Simulation summary

TASK run on O vacancy with added N near the interface of amorphous HfO2 on monolayer WSe2, 2.0 Å into the a-HfO₂ from interface 1 (remark: one site in one model; one charge is only metastable; includes a wider rearrangement of the stack; the same calculation in HSE06 missed its lab check) finished: transition level above valence band of monolayer WSe2 (+1/-1) = -0.03 eV